First-principles data

MoSn5 in I4/mcm, (100) surface, 3.6 Å film by DFT-PBEsol -> N(E) within ~0.2 eV of EF 0.913 states/eV per atom
intermetallic RuIrCo3 in Imm2, (010) facet, slab thickness = 7.1 Å by DFT-PBEsol -> N(E) within ~0.2 eV of EF 1.562 states/eV per atom, electron spin polarization in an energy window around EF -18.88 %, largest atomic spin magnetic moment 1.454 μ_B
intermetallic Nb2Cu in I4/mcm, (101) facet, slab thickness = 9.5 Å by DFT-r2SCAN -> N(E) within ~0.2 eV of EF 1.075 states/eV per atom
intermetallic LaYAu4 in P4/mmm by DFT (LDA) -> N(E) within ~0.2 eV of EF 0.476 states/eV per atom
intermetallic CaPdAgZn in R3m by SCAN+rVV10 -> N(E) within ~0.2 eV of EF 0.356 states/eV per atom, ⟨vF⟩ 8.718 10⁵ m/s
intermetallic Ru4Rh3 in P63/m, (0001) facet, slab thickness = 10.7 Å by MS-B86bl -> N(E) within ~0.2 eV of EF 1.306 states/eV per atom
MgSc2B6 (magnesium scandium boride), film, in (10-10) orientation,, ~14 Å thick ({11-20} of the parent hexagonal lattice), outermost Sc replaced by Y by optB88-vdW -> N(E) within ~0.2 eV of EF 0.227 states/eV per atom
intermetallic Sc5RuAl4 in P4/mmm by DFT-r2SCAN -> N(E) within ~0.2 eV of EF 0.367 states/eV per atom